Relaxed structures from a DFT study of Bi at the Σ13 (431)[-111] symmetric tilt grain boundary in bcc Mo

They can include metastable forms and reference structures, such as a clean host or a free molecule. Learned potentials proposed many of the starting structures, and made any amorphous part.

A periodic cell (BiMo159), relaxed in r2SCAN with the first 24 atoms held:
160
Lattice="10.9146 0 0 -4.5478 9.2756 0 0 0 25.2111" pbc="T T T"
Mo 1.447 1.663 0.618
Mo 4.175 1.663 0.618
Mo 6.904 1.663 0.618
Mo 9.633 1.663 0.618
Mo -2.049 4.208 0.898
Mo 0.68 4.208 0.898
Mo 3.409 4.208 0.898
Mo 6.138 4.208 0.898
Mo -2.865 6.838 1.715
Mo -0.137 6.838 1.715
Mo 2.592 6.838 1.715
Mo 5.321 6.838 1.715
Mo -0.591 2.2 23.496
Mo 2.138 2.2 23.496
Mo 4.866 2.2 23.496
Mo 7.595 2.2 23.496
Mo -4.323 8.845 24.313
Mo -1.594 8.845 24.313
Mo 1.135 8.845 24.313
Mo 3.864 8.845 24.313
Mo -0.827 6.301 24.593
Mo 1.902 6.301 24.593
Mo 4.63 6.301 24.593
Mo 7.359 6.301 24.593
Mo -3.892 9.242 2.323
Mo -1.164 9.242 2.325
Mo 1.565 9.242 2.323
Mo 4.293 9.243 2.323
Mo -0.265 2.517 2.937
Mo 2.463 2.517 2.937
Mo 5.192 2.518 2.937
Mo 7.922 2.515 2.94
Mo 4.334 4.973 3.45
Mo 7.065 4.974 3.448
Mo -1.122 4.975 3.451
Mo 1.607 4.975 3.45
Mo 6.132 7.474 4.149
Mo -2.056 7.48 4.157
Mo 0.678 7.477 4.152
Mo 3.402 7.48 4.151
Mo 1.581 0.706 4.768
Mo 4.312 0.707 4.765
Mo 7.04 0.708 4.766
Mo 9.772 0.704 4.77
Mo 0.66 3.21 5.367
Mo 3.387 3.208 5.369
Mo 6.115 3.21 5.369
Mo 8.845 3.21 5.368
Mo -0.219 5.695 5.958
Mo 2.51 5.694 5.963
Mo 5.24 5.702 5.952
Mo 7.967 5.694 5.961
Mo -3.88 8.213 6.636
Mo -1.15 8.206 6.618
Mo 1.572 8.209 6.627
Mo 4.306 8.21 6.623
Mo -0.22 1.424 7.218
Mo 2.512 1.421 7.215
Mo 5.243 1.419 7.218
Mo 7.972 1.42 7.218
Mo -1.132 3.915 7.829
Mo 1.584 3.927 7.818
Mo 4.32 3.917 7.82
Mo 7.042 3.918 7.819
Mo -2.055 6.414 8.421
Mo 0.678 6.428 8.431
Mo 3.41 6.422 8.426
Mo 6.126 6.416 8.428
Mo -2.992 8.906 9.091
Mo -0.254 8.929 9.118
Mo 2.489 8.927 9.126
Mo 5.194 8.923 9.142
Mo 3.445 2.15 9.63
Mo 0.714 2.107 9.657
Mo 6.177 2.112 9.653
Mo 8.89 2.12 9.65
Mo 2.525 4.685 10.247
Mo 7.977 4.649 10.262
Mo -0.221 4.678 10.276
Mo 5.262 4.668 10.279
Mo -1.251 7.024 10.845
Mo 6.926 7.042 10.878
Mo 1.499 7.079 10.872
Mo 4.197 7.066 10.886
Mo 5.365 0.436 11.675
Mo 7.971 0.425 11.697
Mo 10.585 0.371 11.684
Bi 2.541 0.461 11.926
Mo -1.011 2.957 11.989
Mo 4.479 3.001 11.992
Mo 7.199 2.976 11.995
Mo 1.718 3.127 12.007
Mo -0.561 7.578 13.23
Mo 2.164 7.6 13.227
Mo 4.88 7.588 13.23
Mo -3.328 7.519 13.258
Mo 5.639 5.039 13.514
Mo 8.384 5.038 13.527
Mo 0.183 5.083 13.539
Mo 2.923 5.061 13.528
Mo 6.494 2.429 14.332
Mo 9.216 2.43 14.331
Mo 1.031 2.461 14.357
Mo 3.772 2.462 14.363
Mo 7.51 0.023 14.94
Mo 10.238 0.025 14.944
Mo 2.045 0.015 14.997
Mo 4.784 0.027 14.958
Mo 6.605 6.741 15.558
Mo -1.574 6.751 15.572
Mo 1.148 6.755 15.564
Mo 3.878 6.753 15.564
Mo -0.722 4.292 16.082
Mo 2.002 4.299 16.084
Mo 4.734 4.287 16.075
Mo 7.467 4.287 16.076
Mo 0.206 1.792 16.787
Mo 2.941 1.792 16.793
Mo 5.674 1.785 16.783
Mo 8.4 1.786 16.776
Mo -3.419 8.566 17.385
Mo -0.688 8.561 17.4
Mo 2.035 8.563 17.39
Mo 4.765 8.561 17.389
Mo -2.498 6.059 17.995
Mo 0.231 6.061 17.997
Mo 2.959 6.06 17.995
Mo 5.69 6.059 17.998
Mo -1.618 3.572 18.586
Mo 1.11 3.573 18.59
Mo 3.84 3.571 18.586
Mo 6.57 3.571 18.584
Mo 2.046 1.06 19.257
Mo 4.777 1.06 19.256
Mo 7.505 1.059 19.253
Mo 10.233 1.058 19.253
Mo -1.623 7.848 19.844
Mo 1.11 7.848 19.846
Mo 3.836 7.849 19.843
Mo 6.563 7.847 19.847
Mo -0.698 5.346 20.447
Mo 2.032 5.345 20.447
Mo 4.76 5.344 20.445
Mo 7.489 5.344 20.448
Mo 0.218 2.843 21.06
Mo 2.948 2.844 21.061
Mo 5.677 2.843 21.058
Mo 8.406 2.842 21.058
Mo 1.15 0.338 21.762
Mo 3.879 0.337 21.762
Mo 6.608 0.338 21.762
Mo 9.335 0.338 21.762
Mo -2.541 7.155 22.274
Mo 0.188 7.155 22.274
Mo 2.917 7.155 22.273
Mo 5.645 7.155 22.272
Mo -1.62 4.606 22.89
Mo 1.109 4.605 22.888
Mo 3.839 4.606 22.889
Mo 6.566 4.605 22.887

A periodic cell (BiMo159), relaxed in r2SCAN with the first 24 atoms held:
160
Lattice="10.9146 0 0 -4.5478 9.2756 0 0 0 25.2111" pbc="T T T"
Mo 1.447 1.663 0.618
Mo 4.175 1.663 0.618
Mo 6.904 1.663 0.618
Mo 9.633 1.663 0.618
Mo -2.049 4.208 0.898
Mo 0.68 4.208 0.898
Mo 3.409 4.208 0.898
Mo 6.138 4.208 0.898
Mo -2.865 6.838 1.715
Mo -0.137 6.838 1.715
Mo 2.592 6.838 1.715
Mo 5.321 6.838 1.715
Mo -0.591 2.2 23.496
Mo 2.138 2.2 23.496
Mo 4.866 2.2 23.496
Mo 7.595 2.2 23.496
Mo -4.323 8.845 24.313
Mo -1.594 8.845 24.313
Mo 1.135 8.845 24.313
Mo 3.864 8.845 24.313
Mo -0.827 6.301 24.593
Mo 1.902 6.301 24.593
Mo 4.63 6.301 24.593
Mo 7.359 6.301 24.593
Mo -3.892 9.243 2.326
Mo -1.164 9.243 2.324
Mo 1.564 9.244 2.324
Mo 4.293 9.244 2.325
Mo -0.263 2.516 2.936
Mo 2.464 2.517 2.936
Mo 5.193 2.517 2.936
Mo 7.92 2.515 2.934
Mo -1.124 4.971 3.444
Mo 4.337 4.976 3.449
Mo 7.063 4.978 3.448
Mo 1.606 4.977 3.451
Mo 0.675 7.481 4.149
Mo 3.406 7.48 4.149
Mo -2.053 7.483 4.156
Mo 6.135 7.479 4.151
Mo 1.582 0.71 4.767
Mo 4.311 0.71 4.77
Mo 7.039 0.712 4.771
Mo 9.766 0.712 4.77
Mo 0.663 3.208 5.369
Mo 3.392 3.209 5.365
Mo 6.123 3.209 5.366
Mo 8.848 3.218 5.362
Mo -0.223 5.697 5.944
Mo 2.516 5.696 5.945
Mo 5.234 5.7 5.963
Mo 7.967 5.701 5.956
Mo -3.885 8.219 6.628
Mo -1.162 8.22 6.624
Mo 1.58 8.218 6.608
Mo 4.312 8.215 6.613
Mo -0.217 1.427 7.223
Mo 2.522 1.417 7.237
Mo 5.235 1.427 7.228
Mo 7.97 1.423 7.229
Mo -1.14 3.918 7.824
Mo 1.602 3.911 7.808
Mo 4.337 3.913 7.804
Mo 7.051 3.919 7.818
Mo 0.651 6.408 8.325
Mo -2.072 6.433 8.416
Mo 3.423 6.441 8.408
Mo 6.142 6.437 8.423
Mo -2.991 8.952 9.147
Mo 2.519 8.986 9.109
Mo -0.245 8.93 9.165
Mo 5.218 8.948 9.151
Mo 0.711 2.121 9.668
Mo 3.445 2.115 9.671
Mo 6.181 2.126 9.671
Mo 8.918 2.139 9.671
Mo 2.585 4.602 10.209
Mo -0.209 4.665 10.258
Mo 5.278 4.673 10.254
Mo 7.977 4.669 10.254
Mo -1.411 7.074 10.895
Bi 1.376 7.05 10.907
Mo 4.247 7.077 10.862
Mo 6.9 7.089 10.889
Mo -0.204 0.464 11.745
Mo 2.496 0.472 11.744
Mo 5.26 0.543 11.81
Mo 7.997 0.493 11.769
Mo -0.995 2.994 11.999
Mo 1.736 3.021 12.004
Mo 4.468 3.008 12.003
Mo 7.202 3.013 12.001
Mo -3.316 7.592 13.236
Mo -0.608 7.574 13.244
Mo 4.887 7.589 13.227
Mo 2.198 7.584 13.348
Mo 8.373 5.042 13.546
Mo 0.176 5.019 13.613
Mo 2.937 5 13.617
Mo 5.659 5.046 13.55
Mo 1.026 2.407 14.325
Mo 3.753 2.415 14.331
Mo 6.481 2.42 14.327
Mo 9.208 2.414 14.332
Mo 2.046 0.009 14.938
Mo 4.76 0.013 14.94
Mo 10.223 0.012 14.941
Mo 7.505 0.018 14.956
Mo 1.145 6.75 15.581
Mo 3.889 6.738 15.59
Mo 6.598 6.744 15.572
Mo -1.588 6.753 15.569
Mo -0.718 4.283 16.079
Mo 2.013 4.275 16.099
Mo 4.746 4.275 16.093
Mo 7.465 4.283 16.081
Mo 0.209 1.775 16.779
Mo 2.935 1.776 16.78
Mo 5.665 1.776 16.774
Mo 8.394 1.787 16.782
Mo -3.428 8.555 17.394
Mo -0.699 8.554 17.398
Mo 2.031 8.555 17.401
Mo 4.759 8.557 17.397
Mo -2.501 6.048 17.997
Mo 0.223 6.049 18.003
Mo 2.958 6.049 18.004
Mo 5.688 6.05 18.005
Mo -1.621 3.56 18.587
Mo 1.108 3.563 18.59
Mo 3.839 3.561 18.592
Mo 6.567 3.563 18.592
Mo 2.045 1.053 19.256
Mo 4.773 1.053 19.256
Mo 7.501 1.054 19.258
Mo 10.23 1.054 19.256
Mo -1.624 7.844 19.845
Mo 1.106 7.845 19.849
Mo 3.835 7.844 19.849
Mo 6.564 7.844 19.846
Mo -0.699 5.342 20.448
Mo 2.03 5.34 20.45
Mo 4.758 5.34 20.45
Mo 7.488 5.34 20.448
Mo 0.218 2.838 21.058
Mo 2.947 2.838 21.06
Mo 5.676 2.839 21.06
Mo 8.405 2.838 21.058
Mo 1.148 0.335 21.763
Mo 3.877 0.335 21.763
Mo 6.605 0.335 21.763
Mo 9.334 0.334 21.764
Mo -2.543 7.153 22.275
Mo 0.186 7.152 22.274
Mo 2.915 7.152 22.275
Mo 5.644 7.152 22.275
Mo -1.621 4.604 22.889
Mo 1.109 4.604 22.888
Mo 3.837 4.603 22.889
Mo 6.567 4.603 22.888

A periodic cell (BiMo159), relaxed in r2SCAN with the first 24 atoms held:
160
Lattice="10.9146 0 0 -4.5478 9.2756 0 0 0 25.2111" pbc="T T T"
Mo 1.447 1.663 0.618
Mo 4.175 1.663 0.618
Mo 6.904 1.663 0.618
Mo 9.633 1.663 0.618
Mo -2.049 4.208 0.898
Mo 0.68 4.208 0.898
Mo 3.409 4.208 0.898
Mo 6.138 4.208 0.898
Mo -2.865 6.838 1.715
Mo -0.137 6.838 1.715
Mo 2.592 6.838 1.715
Mo 5.321 6.838 1.715
Mo -0.591 2.2 23.496
Mo 2.138 2.2 23.496
Mo 4.866 2.2 23.496
Mo 7.595 2.2 23.496
Mo -4.323 8.845 24.313
Mo -1.594 8.845 24.313
Mo 1.135 8.845 24.313
Mo 3.864 8.845 24.313
Mo -0.827 6.301 24.593
Mo 1.902 6.301 24.593
Mo 4.63 6.301 24.593
Mo 7.359 6.301 24.593
Mo -3.89 9.245 2.322
Mo -1.165 9.248 2.324
Mo 1.565 9.248 2.326
Mo 4.291 9.246 2.323
Mo -0.265 2.522 2.934
Mo 2.463 2.528 2.943
Mo 5.196 2.526 2.938
Mo 7.921 2.529 2.937
Mo -1.116 4.983 3.454
Mo 1.608 4.985 3.455
Mo 4.339 4.984 3.45
Mo 7.068 4.985 3.452
Mo -2.05 7.493 4.153
Mo 0.676 7.494 4.153
Mo 3.408 7.494 4.153
Mo 6.134 7.492 4.152
Mo 1.588 0.726 4.769
Mo 4.314 0.727 4.765
Mo 7.045 0.724 4.769
Mo 9.778 0.734 4.762
Mo 0.67 3.235 5.378
Mo 3.395 3.229 5.366
Mo 6.116 3.231 5.377
Mo 8.855 3.23 5.368
Mo 2.516 5.72 5.948
Mo -0.216 5.722 5.96
Mo 5.248 5.713 5.958
Mo 7.975 5.718 5.958
Mo -3.883 8.233 6.625
Mo -1.148 8.234 6.633
Mo 1.569 8.245 6.622
Mo 4.312 8.235 6.622
Mo -0.216 1.441 7.219
Mo 2.513 1.442 7.214
Mo 7.977 1.441 7.221
Mo 5.245 1.453 7.221
Mo -1.136 3.944 7.829
Mo 1.584 3.943 7.809
Mo 4.322 3.947 7.837
Mo 7.075 3.944 7.814
Mo -2.048 6.463 8.427
Mo 0.677 6.455 8.417
Mo 3.428 6.505 8.366
Mo 6.163 6.454 8.417
Mo -2.986 8.952 9.138
Mo -0.266 8.988 9.125
Mo 2.471 8.989 9.136
Mo 5.216 8.966 9.154
Mo 0.711 2.118 9.654
Mo 3.444 2.086 9.665
Mo 6.187 2.136 9.663
Mo 8.899 2.131 9.665
Mo 5.383 4.684 10.246
Mo -0.239 4.704 10.271
Mo 8.014 4.684 10.265
Bi 2.602 4.801 10.476
Mo -1.26 7.108 10.875
Mo 4.245 7.144 10.86
Mo 6.962 7.103 10.88
Mo 1.425 7.28 10.867
Mo 2.496 0.414 11.75
Mo 7.964 0.443 11.743
Mo 10.663 0.403 11.733
Mo 5.232 0.466 11.761
Mo -1.001 2.967 11.994
Mo 4.476 2.999 12.003
Mo 7.203 2.985 11.997
Mo 1.693 2.837 12.061
Mo -0.563 7.536 13.23
Mo 2.163 7.532 13.234
Mo -3.294 7.562 13.235
Mo 4.892 7.558 13.227
Mo 8.377 5.016 13.545
Mo 0.183 4.985 13.584
Mo 5.667 5.02 13.57
Mo 2.927 4.975 13.685
Mo 0.997 2.363 14.343
Mo 3.762 2.393 14.338
Mo 6.474 2.392 14.314
Mo 9.201 2.386 14.327
Mo -2.507 9.256 14.947
Mo 0.221 9.256 14.931
Mo 2.943 9.255 14.924
Mo 5.671 9.255 14.943
Mo -1.59 6.723 15.571
Mo 1.133 6.729 15.58
Mo 3.87 6.72 15.575
Mo 6.597 6.72 15.567
Mo -0.723 4.256 16.079
Mo 2.006 4.255 16.096
Mo 4.751 4.252 16.102
Mo 7.463 4.256 16.08
Mo 0.199 1.752 16.793
Mo 2.93 1.754 16.775
Mo 5.664 1.752 16.773
Mo 8.386 1.756 16.772
Mo -3.432 8.532 17.394
Mo -0.701 8.536 17.395
Mo 2.028 8.536 17.39
Mo 4.751 8.535 17.391
Mo -2.504 6.031 17.995
Mo 0.222 6.033 17.999
Mo 2.952 6.033 18.001
Mo 5.683 6.032 18
Mo -1.625 3.546 18.589
Mo 1.106 3.546 18.593
Mo 3.836 3.544 18.589
Mo 6.567 3.545 18.589
Mo 2.044 1.037 19.257
Mo 4.771 1.039 19.252
Mo 7.498 1.038 19.252
Mo 10.227 1.038 19.252
Mo -1.625 7.831 19.846
Mo 1.103 7.832 19.846
Mo 3.833 7.832 19.846
Mo 6.561 7.83 19.844
Mo -0.702 5.329 20.448
Mo 2.027 5.33 20.448
Mo 4.756 5.328 20.446
Mo 7.485 5.329 20.448
Mo 0.217 2.828 21.056
Mo 2.946 2.828 21.061
Mo 5.675 2.828 21.059
Mo 8.404 2.828 21.056
Mo 1.145 0.327 21.762
Mo 3.875 0.326 21.765
Mo 6.603 0.327 21.764
Mo 9.331 0.327 21.764
Mo -2.544 7.146 22.274
Mo 0.185 7.145 22.272
Mo 2.913 7.145 22.274
Mo 5.643 7.145 22.273
Mo -1.619 4.599 22.889
Mo 1.109 4.599 22.889
Mo 3.838 4.6 22.889
Mo 6.567 4.6 22.887

A periodic cell (BiMo159), relaxed in r2SCAN with the first 24 atoms held:
160
Lattice="10.9146 0 0 -4.5478 9.2756 0 0 0 25.2111" pbc="T T T"
Mo 1.447 1.663 0.618
Mo 4.175 1.663 0.618
Mo 6.904 1.663 0.618
Mo 9.633 1.663 0.618
Mo -2.049 4.208 0.898
Mo 0.68 4.208 0.898
Mo 3.409 4.208 0.898
Mo 6.138 4.208 0.898
Mo -2.865 6.838 1.715
Mo -0.137 6.838 1.715
Mo 2.592 6.838 1.715
Mo 5.321 6.838 1.715
Mo -0.591 2.2 23.496
Mo 2.138 2.2 23.496
Mo 4.866 2.2 23.496
Mo 7.595 2.2 23.496
Mo -4.323 8.845 24.313
Mo -1.594 8.845 24.313
Mo 1.135 8.845 24.313
Mo 3.864 8.845 24.313
Mo -0.827 6.301 24.593
Mo 1.902 6.301 24.593
Mo 4.63 6.301 24.593
Mo 7.359 6.301 24.593
Mo -3.894 9.241 2.319
Mo -1.168 9.241 2.324
Mo 1.56 9.241 2.323
Mo 4.29 9.242 2.327
Mo -0.271 2.515 2.935
Mo 2.458 2.513 2.934
Mo 5.186 2.515 2.934
Mo 7.915 2.515 2.934
Mo -1.129 4.971 3.447
Mo 1.6 4.971 3.447
Mo 4.329 4.973 3.446
Mo 7.059 4.971 3.448
Mo -2.06 7.475 4.15
Mo 3.397 7.473 4.148
Mo 6.129 7.474 4.148
Mo 0.668 7.475 4.15
Mo 1.571 0.704 4.765
Mo 4.302 0.703 4.764
Mo 7.025 0.707 4.763
Mo 9.755 0.698 4.755
Mo 0.649 3.205 5.362
Mo 3.38 3.203 5.362
Mo 6.107 3.204 5.36
Mo 8.835 3.204 5.365
Mo -0.234 5.693 5.956
Mo 2.497 5.692 5.955
Mo 5.225 5.689 5.955
Mo 7.954 5.691 5.956
Mo -3.894 8.199 6.621
Mo -1.169 8.2 6.62
Mo 1.561 8.198 6.62
Mo 4.293 8.209 6.613
Mo -0.233 1.41 7.205
Mo 2.503 1.411 7.213
Mo 5.217 1.414 7.228
Mo 7.953 1.411 7.21
Mo -1.158 3.919 7.813
Mo 1.579 3.919 7.801
Mo 4.313 3.912 7.801
Mo 7.029 3.915 7.816
Mo -2.06 6.408 8.44
Mo 0.655 6.426 8.428
Mo 3.399 6.431 8.414
Mo 6.115 6.415 8.426
Mo -3 8.897 9.12
Mo -0.259 8.91 9.122
Mo 2.456 8.915 9.13
Mo 5.184 8.913 9.132
Mo 0.645 2.089 9.576
Mo 6.148 2.101 9.643
Mo 8.849 2.098 9.638
Mo 3.41 2.1 9.668
Mo 2.552 4.718 10.163
Mo -0.242 4.644 10.258
Mo 5.253 4.653 10.26
Mo 7.951 4.659 10.264
Mo -1.245 7.048 10.886
Mo 6.926 7.045 10.889
Mo 1.48 7.059 10.887
Mo 4.215 7.065 10.885
Mo 2.48 0.246 11.615
Mo 5.223 0.4 11.679
Mo 7.904 0.381 11.672
Mo 10.617 0.376 11.658
Mo -1.107 2.937 11.97
Bi 1.718 2.947 12.02
Mo 7.169 2.947 11.994
Mo 4.534 2.982 12
Mo -3.267 7.62 13.227
Mo -0.526 7.607 13.227
Mo 2.198 7.624 13.229
Mo 4.928 7.634 13.223
Mo 0.196 5.088 13.514
Mo 3.022 5.131 13.531
Mo 5.705 5.08 13.515
Mo 8.403 5.073 13.513
Mo 9.207 2.443 14.346
Mo 3.814 2.448 14.366
Mo 6.509 2.441 14.351
Mo 1.014 2.433 14.505
Mo 4.802 0.03 14.949
Mo 2.077 0.033 14.963
Mo 7.533 0.035 14.953
Mo 10.259 0.024 14.963
Mo -1.563 6.764 15.554
Mo 1.166 6.759 15.559
Mo 3.898 6.759 15.558
Mo 6.627 6.767 15.56
Mo -0.713 4.314 16.079
Mo 2.024 4.301 16.098
Mo 4.76 4.299 16.086
Mo 7.484 4.309 16.081
Mo 0.217 1.789 16.829
Mo 2.966 1.793 16.806
Mo 5.682 1.799 16.782
Mo 8.415 1.801 16.788
Mo -3.402 8.566 17.401
Mo -0.673 8.569 17.397
Mo 2.054 8.569 17.393
Mo 4.78 8.571 17.401
Mo -2.485 6.068 17.997
Mo 0.242 6.069 17.992
Mo 2.973 6.067 17.994
Mo 5.7 6.068 17.994
Mo -1.608 3.583 18.594
Mo 1.123 3.584 18.597
Mo 3.855 3.579 18.593
Mo 6.581 3.579 18.589
Mo 2.061 1.063 19.262
Mo 4.79 1.062 19.261
Mo 7.513 1.065 19.257
Mo 10.241 1.061 19.267
Mo -1.609 7.853 19.847
Mo 1.118 7.854 19.847
Mo 3.844 7.851 19.847
Mo 6.575 7.85 19.849
Mo -0.689 5.351 20.449
Mo 4.768 5.35 20.449
Mo 7.496 5.351 20.449
Mo 2.04 5.352 20.45
Mo 0.227 2.847 21.065
Mo 2.955 2.847 21.062
Mo 5.684 2.847 21.062
Mo 8.411 2.847 21.061
Mo 1.157 0.339 21.766
Mo 3.885 0.34 21.764
Mo 6.612 0.339 21.763
Mo 9.341 0.341 21.761
Mo -2.536 7.158 22.276
Mo 0.192 7.157 22.275
Mo 2.921 7.158 22.275
Mo 5.649 7.157 22.275
Mo -1.617 4.606 22.889
Mo 1.113 4.606 22.89
Mo 3.841 4.606 22.889
Mo 6.57 4.606 22.889

A periodic cell (BiMo159), relaxed in r2SCAN with the first 24 atoms held:
160
Lattice="10.9146 0 0 -4.5478 9.2756 0 0 0 25.2111" pbc="T T T"
Mo 1.447 1.663 0.618
Mo 4.175 1.663 0.618
Mo 6.904 1.663 0.618
Mo 9.633 1.663 0.618
Mo -2.049 4.208 0.898
Mo 0.68 4.208 0.898
Mo 3.409 4.208 0.898
Mo 6.138 4.208 0.898
Mo -2.865 6.838 1.715
Mo -0.137 6.838 1.715
Mo 2.592 6.838 1.715
Mo 5.321 6.838 1.715
Mo -0.591 2.2 23.496
Mo 2.138 2.2 23.496
Mo 4.866 2.2 23.496
Mo 7.595 2.2 23.496
Mo -4.323 8.845 24.313
Mo -1.594 8.845 24.313
Mo 1.135 8.845 24.313
Mo 3.864 8.845 24.313
Mo -0.827 6.301 24.593
Mo 1.902 6.301 24.593
Mo 4.63 6.301 24.593
Mo 7.359 6.301 24.593
Mo -3.886 9.241 2.331
Mo -1.155 9.242 2.334
Mo 1.572 9.242 2.332
Mo 4.301 9.242 2.327
Mo -0.258 2.514 2.945
Mo 2.472 2.515 2.942
Mo 5.202 2.516 2.941
Mo 7.93 2.515 2.945
Mo -1.108 4.979 3.454
Mo 1.618 4.973 3.456
Mo 4.348 4.974 3.451
Mo 7.076 4.973 3.456
Mo 3.419 7.476 4.149
Mo -2.04 7.476 4.158
Mo 0.688 7.482 4.17
Mo 6.139 7.482 4.163
Mo 1.6 0.706 4.777
Mo 4.324 0.704 4.775
Mo 7.056 0.706 4.769
Mo 9.783 0.705 4.775
Mo 0.674 3.2 5.373
Mo 3.415 3.198 5.38
Mo 6.13 3.211 5.374
Mo 8.86 3.201 5.381
Mo 2.53 5.682 5.949
Mo -0.206 5.685 5.963
Mo 5.261 5.696 5.96
Mo 7.987 5.694 5.964
Mo -3.851 8.211 6.632
Mo -1.142 8.21 6.644
Mo 1.592 8.198 6.61
Mo 4.324 8.206 6.634
Mo -0.185 1.416 7.233
Mo 2.537 1.424 7.236
Mo 5.269 1.41 7.238
Mo 7.993 1.436 7.221
Mo -1.109 3.917 7.829
Mo 1.616 3.896 7.82
Mo 4.343 3.927 7.819
Mo 7.07 3.933 7.831
Mo -2.036 6.426 8.437
Mo 0.698 6.414 8.411
Mo 3.438 6.364 8.407
Mo 6.172 6.434 8.431
Mo -2.943 8.94 9.161
Mo -0.286 8.911 9.183
Mo 5.318 8.938 9.159
Bi 2.521 8.934 9.443
Mo 0.762 2.115 9.684
Mo 3.482 2.104 9.696
Mo 8.944 2.12 9.691
Mo 6.174 2.237 9.695
Mo -0.18 4.644 10.24
Mo 2.567 4.629 10.243
Mo 5.284 4.694 10.275
Mo 8.028 4.701 10.257
Mo -1.273 7.08 10.909
Mo 4.231 7.064 10.883
Mo 6.954 7.075 10.895
Mo 1.385 6.867 10.975
Mo -0.085 0.491 11.803
Mo 2.587 0.478 11.811
Mo -0.953 3.047 11.993
Mo 1.76 3.01 11.999
Mo 4.476 3.035 12.015
Mo 7.221 3.078 12.008
Mo 5.342 0.576 12.096
Mo 8.178 0.63 12.208
Mo -3.335 7.587 13.237
Mo -0.625 7.561 13.247
Mo 2.104 7.576 13.211
Mo 4.845 7.585 13.217
Mo 0.177 5.047 13.532
Mo 2.907 5.056 13.531
Mo 8.359 5.05 13.549
Mo 5.63 5.065 13.55
Mo 1.021 2.434 14.324
Mo 3.751 2.43 14.323
Mo 6.471 2.461 14.324
Mo 9.205 2.455 14.316
Mo 2.001 0.03 14.931
Mo 4.734 0.025 14.919
Mo 7.455 0.034 14.911
Mo 10.186 0.035 14.912
Mo -1.606 6.757 15.566
Mo 1.125 6.757 15.557
Mo 3.841 6.761 15.553
Mo 6.574 6.76 15.56
Mo -0.734 4.294 16.085
Mo 1.989 4.291 16.073
Mo 4.715 4.295 16.078
Mo 7.45 4.296 16.08
Mo 0.183 1.788 16.764
Mo 2.915 1.786 16.767
Mo 5.641 1.786 16.769
Mo 8.367 1.789 16.762
Mo -3.452 8.567 17.381
Mo -0.722 8.561 17.387
Mo 2.005 8.565 17.38
Mo 4.735 8.569 17.373
Mo -2.524 6.061 17.991
Mo 0.208 6.055 17.992
Mo 2.936 6.061 17.989
Mo 5.662 6.063 17.987
Mo -1.635 3.57 18.582
Mo 1.096 3.57 18.582
Mo 3.822 3.572 18.581
Mo 6.55 3.571 18.582
Mo 2.028 1.063 19.245
Mo 4.757 1.064 19.247
Mo 7.487 1.062 19.245
Mo 10.213 1.061 19.245
Mo -1.635 7.853 19.835
Mo 1.095 7.853 19.836
Mo 3.823 7.851 19.837
Mo 6.549 7.853 19.836
Mo -0.71 5.348 20.44
Mo 2.019 5.348 20.442
Mo 4.747 5.347 20.441
Mo 7.475 5.348 20.441
Mo 0.21 2.843 21.053
Mo 2.937 2.844 21.055
Mo 5.666 2.844 21.054
Mo 8.395 2.844 21.054
Mo 1.141 0.337 21.759
Mo 3.869 0.337 21.759
Mo 6.598 0.339 21.758
Mo 9.327 0.339 21.758
Mo -2.549 7.156 22.27
Mo 0.179 7.156 22.269
Mo 2.908 7.156 22.27
Mo 5.636 7.156 22.27
Mo -1.627 4.606 22.883
Mo 1.102 4.608 22.884
Mo 3.832 4.606 22.883
Mo 6.56 4.607 22.884
